Computed values

As₂Se₃ (#12), Ge atom occupying a Se lattice site (Ge_{Se}), 4i site, CN = 3 (As), mean d = 2.64 Å | DD-RSH-CAM (remark: a lower state may be missing; this method missed its lab check) | transition level above valence band (0/-2): 0.54 eV | transition level below conduction band (0/-2): 0.40 eV
InAl₇N₈ (#8), W atom occupying an In lattice site (W_{In}), alloy with ordered site occupancies | DD-RSH-CAM (remark: spin-orbit coupling matters here, and is left out; less sure for a partly filled d or f shell) | transition level above valence band (0/-1): 4.94 eV | transition level below conduction band (0/-1): 0.28 eV
tellurium interstitial embedded in the layer of an unsupported 2H-WTe₂ monolayer | rev-vdW-DF2 (remark: an unsure charge correction; such values missed their lab check) | transition level above valence band (-1/-2): 1.67 eV | transition level below conduction band (-1/-2): -0.57 eV | transition level relative to the vacuum level (-1/-2): -3.23 eV
beta-SiC, In atom occupying a C lattice site (In_{C}) | DD-RSH-CAM (remark: this method missed its lab check) | transition level above valence band (+1/0): 1.76 eV | transition level below conduction band (+1/0): 0.68 eV | transition level above valence band (0/-1): 2.19 eV | transition level below conduction band (0/-1): 0.25 eV
substitutional Nb on the Mo site in freestanding 2H-MoTe₂ monolayer | rev-vdW-DF2 (remark: depends on the cell's size; such values missed their lab check) | transition level above valence band (+1/0): -0.21 eV | transition level below conduction band (+1/0): 1.32 eV | transition level relative to the vacuum level (+1/0): -5.29 eV
α-AlF3 (R-3c), interstitial Cl | DD-RSH-CAM (remark: a lower state may be missing; the host's gap may be too wide; the guest may have taken a host atom's site; this method missed its lab check) | transition level above valence band (0/-1): 9.05 eV | transition level below conduction band (0/-1): 6.47 eV
hydrogen interstitial embedded in the layer of an unsupported 2H-WS₂ monolayer | r2SCAN+rVV10 + SOC (remark: depends on the cell's size; the same atoms are lower as another defect; such values missed their lab check) | transition level above valence band (0/-1): 1.97 eV | transition level below conduction band (0/-1): -0.26 eV | transition level relative to the vacuum level (0/-1): -3.75 eV
wurtzite AlN (P63mc), Pd on Al's site, in its lowest form at each charge | r2SCAN (remark: not checked against measurements) | transition level above valence band (0/-1): 2.14 eV | pressure coefficient of the transition level's height above the valence band (0/-1): 8 meV/GPa | pressure coefficient of the transition level's depth below the conduction band (0/-1): 34 meV/GPa